harmonic transition-state theory on RPBE//rev-vdW-DF2 predicts that the reaction Zr(CH3O)(MeCp)(CH3)* → Zr(MeCp)(CH3)* + CH3O* on Al-terminated D023-ZrAl3(110) has a log10 of the forward rate constant in s⁻¹ at 200 °C of 6.3, a log10 of the forward rate constant in s⁻¹ at 300 °C of 7.5, a log10 of the forward rate constant in s⁻¹ at 400 °C of 8.4 and a log10 of the backward rate constant in site⁻¹ s⁻¹ at 300 °C and unit coverages of 3.5.

harmonic transition-state theory on r2SCAN+rVV10//rev-vdW-DF2 predicts that the reaction Pt(CO)* → Pt* + CO* on Si-terminated PtSi(011) (axes b < a < c) precovered with 12.7 Pt per nm² (lateral cell area: 1.58 nm²) (remark: the same calculation in rev-vdW-DF2 missed its lab check on clean surfaces' barriers; the surface itself rearranges; the layer rearranges into a lower form than its reference; the layer has a lower arrangement that the search missed; the barrier may be too high, as the path starts above the reactants' lowest state; counts from the reactant's rearranged layer; the top may be too high, as its layer is in a higher form than the reactant's; the layer is metastable) has a log10 of the forward rate constant in s⁻¹ at 200 °C of 5.2, a log10 of the forward rate constant in s⁻¹ at 300 °C of 6.5 and a log10 of the forward rate constant in s⁻¹ at 400 °C of 7.3.

harmonic transition-state theory on r2SCAN+rVV10//rev-vdW-DF2 gives the reaction Ru(CO)4* → Ru(CO)3* + CO* on Ru/Si-terminated CsCl-type RuSi(110) precovered with 5.1 Cl per nm² (lateral cell area: 0.97 nm²) (remark: the same calculation in rev-vdW-DF2 missed its lab check on clean surfaces' barriers; the layer rearranges into a higher form than its reference, and a lower one may exist; the barrier may be too high, as the path starts above the reactants' lowest state; the saddle has no imaginary mode on a rigid slab; may be too fast, as any rise to the separated fragments isn't counted) a log10 of the forward rate constant in s⁻¹ at 200 °C of 3.8, a log10 of the forward rate constant in s⁻¹ at 300 °C of 5.2 and a log10 of the forward rate constant in s⁻¹ at 400 °C of 6.3.

harmonic transition-state theory on optB88-vdW//rev-vdW-DF2 gives dissociation of adsorbed Cu(acac)2 into Cu(CH3C(O)CHC(CH2)O)(acac)* and H* over Al-terminated θ-CuAl2(001) at a precoverage of 2.7 C2H5 per nm² (1.83 nm² cell, acac: acetylacetonate) (remark: the same calculation in rev-vdW-DF2 missed its lab check on clean surfaces' barriers; the surface itself rearranges; it may split as it lands; may be too fast, as any rise to the separated fragments isn't counted) a log10 of the forward rate constant in s⁻¹ at 200 °C of 3.1, a log10 of the forward rate constant in s⁻¹ at 300 °C of 4.8 and a log10 of the forward rate constant in s⁻¹ at 400 °C of 6.1.

harmonic transition-state theory on optB88-vdW//rev-vdW-DF2 predicts that the dissociation of adsorbed HfH(NH2)Cl2 into adsorbed HfH(NH2)Cl and Cl on the Hf/N-terminated HfN(100) surface (remark: the same calculation in rev-vdW-DF2 missed its lab check on barriers) has a log10 of the forward rate constant in s⁻¹ at 200 °C of 3.6, a log10 of the forward rate constant in s⁻¹ at 300 °C of 5.2, a log10 of the forward rate constant in s⁻¹ at 400 °C of 6.4 and a log10 of the backward rate constant in site⁻¹ s⁻¹ at 300 °C and unit coverages of 10.3.

harmonic transition-state theory on rev-vdW-DF2 gives the reaction Ru(acac)3* → Ru(acac)2* + acac* on Al-terminated RuAl(100) precovered with 4.3 C2H5 per nm² (1.61 nm² cell, acac: acetylacetonate) (remark: this method missed its lab check on clean surfaces' barriers; a lower path may have been missed; only an estimate, as no saddle converged; may be too fast, as any rise to the separated fragments isn't counted) a log10 of the forward rate constant in s⁻¹ at 200 °C of -6.7, a log10 of the forward rate constant in s⁻¹ at 300 °C of -3.2, a log10 of the forward rate constant in s⁻¹ at 400 °C of -0.8 and a log10 of the reactive sticking probability at 300 °C, assuming no blocking by the layer of -20.6.

harmonic transition-state theory on RPBE//rev-vdW-DF2 predicts that Al(CH3)2Cl* → Al(CH3)2* + Cl*, Al/Cu-terminated η2-CuAl(001), axes b < c < a has a log10 of the forward rate constant in s⁻¹ at 200 °C of 8.3, a log10 of the forward rate constant in s⁻¹ at 300 °C of 9.2, a log10 of the forward rate constant in s⁻¹ at 400 °C of 9.8, a log10 of the backward rate constant in site⁻¹ s⁻¹ at 300 °C and unit coverages of 10.2 and a reactive sticking coefficient at 300 °C (log10) of -2.6.

harmonic transition-state theory on optB88-vdW//rev-vdW-DF2 gives H2O* + O* → 2 OH* over the (111) face of Ir at an initial O coverage of 9.7 nm⁻² (lateral cell area: 1.03 nm²) (remark: the same calculation in rev-vdW-DF2 missed its lab check on clean surfaces' barriers; the layer rearranges into a higher form than its reference, and a lower one may exist; the search may have missed a lower arrangement of the layer) a log10 k_fwd (s⁻¹ per site, unit coverages) at 200 °C of 11.5, a log10 k_fwd (s⁻¹ per site, unit coverages) at 300 °C of 11.6, a log10 k_fwd (s⁻¹ per site, unit coverages) at 400 °C of 11.7 and a log10 of the backward rate constant in site⁻¹ s⁻¹ at 300 °C and unit coverages of 11.0.

harmonic transition-state theory on optB88-vdW//rev-vdW-DF2 gives the reaction Co(CO)4* → Co(CO)3* + CO* on Co/Si-terminated CoSi(100) precovered with 3.4 CO per nm² (1.17 nm² cell) (remark: the same calculation in rev-vdW-DF2 missed its lab check on clean surfaces' barriers; it may split as it lands; only an estimate, as no saddle converged; may be too fast, as any rise to the separated fragments isn't counted) a log10 of the forward rate constant in s⁻¹ at 200 °C of 13.0, a log10 of the forward rate constant in s⁻¹ at 300 °C of 13.1 and a log10 of the forward rate constant in s⁻¹ at 400 °C of 13.1.

harmonic transition-state theory on RPBE//rev-vdW-DF2 gives the reaction AlH(CH3)2* → Al(CH3)2* + H* on Al/Sc-terminated Al3Sc(111) precovered with 3.0 (Cp) per nm² (2.03 nm² cell) (remark: the surface itself rearranges; may include a further rebuilding of the surface) a log10 of the forward rate constant in s⁻¹ at 200 °C of 11.2, a log10 of the forward rate constant in s⁻¹ at 300 °C of 11.5, a log10 of the forward rate constant in s⁻¹ at 400 °C of 11.7, a log10 of the backward rate constant in site⁻¹ s⁻¹ at 300 °C and unit coverages of 10.5 and a log10 of the reactive sticking probability at 300 °C, assuming no blocking by the layer of -4.8.

harmonic transition-state theory on rev-vdW-DF2 predicts that the MoF6 + SiCl3 → MoF5 + SiCl3F reaction with all species adsorbed on Si-terminated Mo5Si3(110) (remark: this method missed its lab check on barriers; further bonds break past the saddle) has a log10 k_fwd (s⁻¹ per site, unit coverages) at 200 °C of -4.0, a log10 k_fwd (s⁻¹ per site, unit coverages) at 300 °C of -1.0, a log10 k_fwd (s⁻¹ per site, unit coverages) at 400 °C of 1.1 and a log10 of the backward rate constant in site⁻¹ s⁻¹ at 300 °C and unit coverages of -6.2.

harmonic transition-state theory on optB88-vdW//rev-vdW-DF2 gives Ti(C6H6)(a) → Ti(a) + C6H6(a) on the Ti5Si3(0001) surface terminated by both Si and Ti (remark: the same calculation in rev-vdW-DF2 missed its lab check on barriers; the program warned about an electronic state) a log10 of the forward rate constant in s⁻¹ at 200 °C of 2.7, a log10 of the forward rate constant in s⁻¹ at 300 °C of 4.5, a log10 of the forward rate constant in s⁻¹ at 400 °C of 5.8 and a log10 of the backward rate constant in site⁻¹ s⁻¹ at 300 °C and unit coverages of 8.3.

harmonic transition-state theory on r2SCAN+rVV10//rev-vdW-DF2 gives the reaction CHCHCHCHCHCH* + O* → CHCHCHCCHCH* + OH* on Rh(100) (remark: the same calculation in rev-vdW-DF2 missed its lab check on barriers) a log10 k_fwd (s⁻¹ per site, unit coverages) at 200 °C of -4.0, a log10 k_fwd (s⁻¹ per site, unit coverages) at 300 °C of -1.2, a log10 k_fwd (s⁻¹ per site, unit coverages) at 400 °C of 0.9 and a log10 of the backward rate constant in site⁻¹ s⁻¹ at 300 °C and unit coverages of -2.0.

harmonic transition-state theory on rev-vdW-DF2 gives the surface step Al(N(CH3)2)2(EtCp)(a) → Al(N(CH3)2)2(a) + EtCp(a) on Al/Ir-terminated IrAl (110) (remark: this method missed its lab check on barriers; an adsorbate's ring lies on the surface, and has nearly left its metal) a log10 of the forward rate constant in s⁻¹ at 200 °C of 6.7, a log10 of the forward rate constant in s⁻¹ at 300 °C of 8.0 and a log10 of the forward rate constant in s⁻¹ at 400 °C of 8.9.

harmonic transition-state theory on optB88-vdW//rev-vdW-DF2 gives the reaction Si2H6* → SiH3SiH2* + H* on Si-terminated CoSi2(111) precovered with 9.9 Cl per nm² (1.12 nm² cell) (remark: the same calculation in rev-vdW-DF2 missed its lab check on clean surfaces' barriers; the surface itself rearranges; the layer has a lower arrangement that the search missed; the layer rearranges into a higher form than its reference, and a lower one may exist; may include a further rebuilding of the surface; a lower path may have been missed) a log10 of the forward rate constant in s⁻¹ at 200 °C of -8.3, a log10 of the forward rate constant in s⁻¹ at 300 °C of -4.9 and a log10 of the forward rate constant in s⁻¹ at 400 °C of -2.6.

harmonic transition-state theory on r2SCAN+rVV10//rev-vdW-DF2 gives the reaction HCOOH* → HCO* + OH* on Ru(0001) precovered with 1.9 (MeCp) per nm² (lateral cell area: 1.59 nm²) (remark: the same calculation in rev-vdW-DF2 missed its lab check on clean surfaces' barriers) a log10 of the forward rate constant in s⁻¹ at 200 °C of 9.3, a log10 of the forward rate constant in s⁻¹ at 300 °C of 9.8 and a log10 of the forward rate constant in s⁻¹ at 400 °C of 10.2.